Computed values

orthorhombic BaYCuS$_{3}$ (Cmcm, orthorhombic); Boltzmann equation in the hybrid HSE06; coherence fraction κ$_{C}$/κ$_{L}$ at 300 K (HSE06, BTE) 5.80 %; max/min LTC anisotropy at 300 K (DFT-HSE06 + BTE) 1.99; HSE06-BTE phonon thermal conductivity at 300 K, minimised over all directions 1.76 W/(m K); average phonon broadening relative to mode frequency at 300 K from the BTE with the HSE06 hybrid functional 2.41 %; average lattice thermal conductivity at 300 K from the Boltzmann transport equation (HSE06) 2.37 W/(m K); directionally averaged HSE06 κ$_{L}$ at 300 K with 50 nm grains 1.6 W/(m K)
monoclinic GdCuS$_{2}$ (P2$_{1}$/c, monoclinic); Boltzmann equation in the hybrid HSE06; coherence fraction κ$_{C}$/κ$_{L}$ at 300 K (HSE06, BTE) 13.66 %; average phonon broadening relative to mode frequency at 300 K from the BTE with the HSE06 hybrid functional 4.56 %
orthorhombic In$_{2}$TiO$_{5}$ (Pnma, orthorhombic); Boltzmann equation in the hybrid HSE06; coherence fraction κ$_{C}$/κ$_{L}$ at 300 K (HSE06, BTE) 16.63 %; max/min LTC anisotropy at 300 K (DFT-HSE06 + BTE) 1.39; HSE06-BTE phonon thermal conductivity at 300 K, minimised over all directions 4.12 W/(m K); average phonon broadening relative to mode frequency at 300 K from the BTE with the HSE06 hybrid functional 3.68 %; average lattice thermal conductivity at 300 K (HSE06) 4.95 W/(m K)
MgSb2O4 (P42/mbc); Boltzmann equation in the hybrid HSE06; coherence fraction κ$_{C}$/κ$_{L}$ at 300 K (HSE06, BTE) 8.14 %; max/min LTC anisotropy at 300 K (DFT-HSE06 + BTE) 1.88; HSE06-BTE phonon thermal conductivity at 300 K, minimised over all directions 3.10 W/(m K); average phonon broadening relative to mode frequency at 300 K from the BTE with the HSE06 hybrid functional 1.98 %; average lattice thermal conductivity at 300 K from the Boltzmann transport equation (HSE06) 4.01 W/(m K); directionally averaged HSE06 κ$_{L}$ at 300 K with 20 nm grains 2.07 W/(m K)
YSc2N3 (P-3m1); Boltzmann equation in the hybrid HSE06; coherence fraction κ$_{C}$/κ$_{L}$ at 300 K (HSE06, BTE) 2.70 %; max/min LTC anisotropy at 300 K (DFT-HSE06 + BTE) 1.11; HSE06-BTE phonon thermal conductivity at 300 K, minimised over all directions 15.05 W/(m K); average phonon broadening relative to mode frequency at 300 K from the BTE with the HSE06 hybrid functional 1.68 %; average lattice thermal conductivity at 300 K from the Boltzmann transport equation (HSE06) 16.19 W/(m K); directionally averaged HSE06 κ$_{L}$ at 300 K with 50 nm grains 9 W/(m K)
delafossite CuFeO$_{2}$; Boltzmann equation in the hybrid HSE06; coherence fraction κ$_{C}$/κ$_{L}$ at 300 K (HSE06, BTE) 0.74 %; mode-averaged phonon linewidth normalized by frequency at 300 K with the HSE06 hybrid functional 1.9 %
monoclinic SnW$_{2}$O$_{8}$ (P2/c, monoclinic); Boltzmann equation in the hybrid HSE06; coherence fraction κ$_{C}$/κ$_{L}$ at 300 K (HSE06, BTE) 3.59 %; max/min LTC anisotropy at 300 K (DFT-HSE06 + BTE) 1.39; HSE06-BTE phonon thermal conductivity at 300 K, minimised over all directions 7.66 W/(m K); average phonon broadening relative to mode frequency at 300 K from the BTE with the HSE06 hybrid functional 1.40 %; average lattice thermal conductivity at 300 K (HSE06) 8.9 W/(m K)
orthorhombic ordered Zr$_{0.5}$Ti$_{0.5}$O$_{2}$ (P2$_{1}$2$_{1}$2, orthorhombic); Boltzmann equation in the hybrid HSE06; coherence fraction κ$_{C}$/κ$_{L}$ at 300 K (HSE06, BTE) 20.45 %; max/min LTC anisotropy at 300 K (DFT-HSE06 + BTE) 1.54; HSE06-BTE phonon thermal conductivity at 300 K, minimised over all directions 2.77 W/(m K); average phonon broadening relative to mode frequency at 300 K from the BTE with the HSE06 hybrid functional 4.74 %; average lattice thermal conductivity at 300 K from the Boltzmann transport equation (HSE06) 3.62 W/(m K); directionally averaged HSE06 κ$_{L}$ at 300 K with 20 nm grains 2.28 W/(m K)